r²SCAN+rVV10//rev-vdW-DF2 predicts that the reaction Ti(C2H4)CpCl2* → TiCpCl2* + C2H4* on Al-terminated Al3Ti(110) (remark: the same calculation in rev-vdW-DF2 missed its lab check) has a transition-state energy relative to the adsorbed reactant of 0.40 eV. rev-vdW-DF2 gives cleavage of iodine from surface-bound Al(C2H5)3I, with Al(C2H5)3 and I both staying adsorbed, on θ-CuAl2(001) terminated by aluminum (remark: this method missed its lab check; only an estimate, as no saddle converged) a transition-state energy relative to the adsorbed reactant of 0.46 eV. PBEsol + Boltzmann transport predicts that Mo/Si-terminated β-W-type (A15) Mo3Si(100) at a coverage of one F adatom per cell (surface unit cell of area 95 Å²) (remark: the same calculation in r2SCAN missed its lab check on pure metals) has a non-specularity 1 − p of electron scattering (0 if specular) of 0.342, a surface-scattering contribution to the resistivity–thickness product per surface, thick-film limit, averaged over current directions of 6.78 μΩ cm nm, a thick-film resistivity increase times thickness per surface for current along the lower-resistivity of two perpendicular in-plane axes of 6.71 μΩ cm nm, a resistivity increase times film thickness per surface in the thick-film limit, for current along the more resistive of two perpendicular surface axes of 6.85 μΩ cm nm, a per-defect diffuse scattering cross section of 21.2 Å² and a Δ(ρt) relative to the clean surface, per defect per nm² of 4.21 μΩ cm nm. DFT-LDA predicts that strontium-doped HfO2 in the polar Pca2_1 phase, Sr on 3.12% of cation sites with compensating V_O on 1.56% of O sites (film orientation (001), biaxial strain 0%, one Hf31SrO63 SQS, switching path: uniform, via tetragonal) (remark: not checked against measurements; the tetragonal structure is distorted) has an activation barrier for ferroelectric switching of 68.7 meV per formula unit, a reaction energy of polarization switching, E_final − E_initial, without dopant rearrangement of 27.8 meV per formula unit and a ½ΔP on switching, c-axis component of 51.9 μC cm⁻². ωB97X-D3(BJ) predicts that the bimolecular gas-phase exchange VOCl3 + BH3 → VH(O)Cl2 + BH2Cl has a S(TS) − ΣS(isolated starting reactants) at 298 K and 1 bar for step 1 of 2 on the singlet path of -145.9 J/(mol K) and a ZPE correction to the TS enthalpy relative to the isolated reactants (singlet surface, step 1 of 2) of 12.7 kJ mol⁻¹. PBEsol on r²SCAN+rVV10 geometries predicts that a perovskite cell of 8 SrTiO3 units with co-substitution of 2 Sr by La and 2 Ti by Al (one quasi-random cell, stress-free, space group Amm2, pseudocubic axes a ≤ b ≤ c) (remark: not checked against measurements) has an avg. Ti Born effective charge (BEC, aa component) of 6.99 e, a mean Born charge of titanium in the b direction of 6.52 e, an average dynamical effective charge of titanium in the c direction of 6.52 e, an avg. Al Born effective charge (BEC, aa component) of 3.01 e, a mean Born charge of aluminum in the b direction of 3.89 e and an average dynamical effective charge of aluminum in the c direction of 3.89 e. r²SCAN-D4//ωB97X-D3(BJ) predicts that the gas-phase electron-impact dissociative ionization Rh(OH) + e⁻ → OH⁺ + Rh + 2e⁻ (remark: not checked against measurements; a ground state's spin is unsure; an atom's spin-orbit lowering may be too small) has a thermochemical threshold E_th(0 K) of 16.05 eV. ωB97M-V//r²SCAN+rVV10 gives the reaction O-H* + Ru(EtCp)2 → O-Ru(EtCp)* + EtCpH (Ru(EtCp)2 = bis(ethylcyclopentadienyl)ruthenium) on a-HfO2 with a surface OH coverage of 6.7 per nm² (1.19 nm² periodic slab model) (remark: not checked against measurements; one patch of a glass that a learned potential made) a reaction energy to the adsorbed products, relative to the separated reactants of 0.14 eV, an energy of the separated products relative to the separated reactants of 1.30 eV, a ΔE, separated reactants → separated products, annealed surface of 1.15 eV and a by-product desorption energy of 1.15 eV. HSE06 (relaxed in HSE06) gives substitutional Cl at the O site in a-InGaZnO with In:Ga:Zn = 2:2:1 (four-coordinate oxygen site, bonds of 2.12, 2.19 and 2.25 Å to In and 2.13 Å to Zn before the defect is introduced) (remark: a learned potential made the glass; not checked against measurements; one site in one model; includes a lasting rearrangement of the glass) a (-/+) defect level below the bottom of the conduction band of -1.04 eV. r²SCAN+rVV10 predicts that the reaction Si-O + HCl → Si-Cl + H-O of one molecule with one Si-O bond in P2O5-SiO2 glass with an atomic ratio Si:P of 8:1 (model composition Si32P4O74) (product structure from scission of a representative 1.61 Å bond in a 158° Si–O–Si bridge, target Si originally bound to 4 O, departing O to 2 Si) (remark: the glass is a bond-switching model) has a d(Si–O) between the attacked and leaving atoms of 3.51 Å, a distance from the molecule-derived Cl to the attacked Si site of 2.01 Å, a Cl–H distance (Cl from the molecule, H the transferred atom) of 3.38 Å and a distance of the transferred hydrogen atom from the leaving oxygen atom of 0.97 Å. RPBE gives an interstitial O atom in RuAl (Pm-3m, cubic) (remark: not checked against measurements) a defect formation energy relative to the lowest-energy O site at the Ru-rich limit where a native defect becomes spontaneous of 0.00 eV, a defect formation energy relative to the lowest-energy O site at the Al-rich limit where a native defect becomes spontaneous of 0.00 eV and a formation energy relative to the most stable O site, at the midpoint of the chemical potential range of 0.00 eV. GGA-PBEsol gives Co (P6_3/mmc, hexagonal) (pulled along [2-1-10] under a steady isostatic pressure of 8 GPa, otherwise free to deform, stress and strain zeroed after pressurization) an enthalpy change ΔH at a tensile strain of 1% of 1.1 meV/atom, an enthalpy change ΔH at a tensile strain of 2.5% of 6.2 meV/atom, an enthalpy change ΔH at a tensile strain of 5% of 21.9 meV/atom, an enthalpy change ΔH at a tensile strain of 6.2% of 32.0 meV/atom, an enthalpy change ΔH at a tensile strain of 7.5% of 43.0 meV/atom and an enthalpy change ΔH at a tensile strain of 8.4% of 51.1 meV/atom. r²SCAN gives an H atom (of a hydroxyl; nearest O at 0.971 and 2.39 Å; its O has Zn at 2.05 Å (which has 4 O), Zn at 2.09 Å (5 O), In at 2.28 Å (6 O)) at interstitial H (charge +1; as a hydroxyl; nearest metals Zn at 2.3 Å, Zn at 2.3 Å, Zn at 2.5 Å, In at 2.6 Å and Ga at 2.9 Å) in amorphous InGaZnO4 (remark: such values missed their lab check, which had only other elements; a learned potential made the glass) a quadrupolar coupling C_Q(²H) of 0.287 MHz and an asymmetry parameter η of the electric field gradient tensor of 0.02. transition-state theory on optB88-vdW//r²SCAN+rVV10 (no better than guessing on published processes) gives the initial uptake of (cyclopentadienyl)tris(dimethylamido)hafnium after the inhibitor aniline (100 Pa; a layer with a one-molecule gap in each cell wherever it stays) on clean (110) surface of tungsten in comparison with amorphous SiO2 bearing 4.1 OH per square nanometer (precursor supplied at 10 Pa) (remark: r2SCAN+rVV10 missed its lab check on sticking probabilities; first steps on ideal surfaces, not a film's selectivity; one patch of a glass that a learned potential made; the slab has a lower form; this approach missed its lab check on selectivity; uptake on W(110) may be too high) a lg of the substrate-to-substrate uptake rate ratio, W(110) divided by SiO2, T = 150 °C of 0.0, a lg of the substrate-to-substrate uptake rate ratio, W(110) divided by SiO2, T = 250 °C of 0.0 and a lg of the substrate-to-substrate uptake rate ratio, W(110) divided by SiO2, T = 350 °C of -0.6. r²SCAN+rVV10//rev-vdW-DF2 gives BH2 adsorbed on Mo(110) already carrying 5.3 Cl adatoms per square nanometre (periodic surface cell of 1.12 square nanometres) (remark: the same calculation in rev-vdW-DF2 missed its lab check on clean surfaces; the layer rearranges into a higher form than its reference, and a lower one may exist) a formation energy with BH3(g) and H2(g) as reference states of -2.22 eV and a weakening of adsorption relative to the clean surface (positive if weaker) of 0.43 eV. r²SCAN with HSE06 band edges predicts that an interstitial N atom in CaF2 (Fm-3m, cubic) (under the most favourable growth conditions for the dopant, Δμ_N = -1.03 eV relative to the elemental phase) (remark: a lower state may be missing; the guest may have taken a host atom's site; an unsure finite-size correction; not checked against measurements) has a defect formation energy at the valence band maximum (q = -3) of 27.00 eV.